{"formula": "ScNi4Ga", "sg": "F-43m", "case": "neutral Ni vacancy, 24-atom cell, from the pure elements", "xc": "GGA-PBEsol", "formation energy E_f [eV]": 1.48}
{"formula": "tetragonal IrCu8", "sg": "I4/mmm", "case": "neutral iridium-on-copper antisite (next to 11 Cu and 1 Ir), 27-atom cell", "xc": "r2SCAN meta-GGA", "electronic DOS in a window of about ±0.4 eV centered on the Fermi energy [states/eV per atom]": 0.530}
{"formula": "CsCl-type TiRu", "case": "tungsten atom occupying a ruthenium lattice site, 1 in 16", "xc": "rMS-RPBEl", "electronic DOS in a window of about ±0.4 eV centered on the Fermi energy [states/eV per atom]": 0.313}
{"formula": "orthorhombic Ca3FeN3", "sg": "Cmcm", "xc": "PBEsol+SOC", "theoretical electronic band gap [eV]": 0.00}